Calculated properties

Task: estimate the ωB97X-D3(BJ) result for the TS of the Nb(CH2)(CH3)2Cl2 + HCl abstraction channel in the gas-phase reaction of Cl atoms with Nb(CH3)3Cl2 (doublet path).
Answer: absolute value of the imaginary frequency 1017 cm-1, additional inter-reactant Nb–Cl bond distance 3.47 Å, Mayer bond order of the additional Nb–Cl bond between the two reactants 0.16, q_Hirshfeld (first reactant fragment) 0.16 e and integrated spin density on the atoms of reactant 1 0.64

Task: estimate the DFT-r2SCAN result for an O atom (bonded to 2 In, 1 Ga and 1 Zn; 3.07 Å from the defect) at an O vacancy (charge 0; the missing O was bonded to 1 In, 1 Ga and 1 Zn; nearest metals Zn at 2.1 Å, In at 2.3 Å, Ga at 2.5 Å, Ga at 2.6 Å and Zn at 3.2 Å) in amorphous In-Ga-Zn-O (In:Ga:Zn = 3:2:1) (remark: such values missed their lab check; a learned potential made the glass).
Answer: C_Q (e²qQ/h) of ¹⁷O -2.87 MHz and EFG asymmetry parameter η 0.76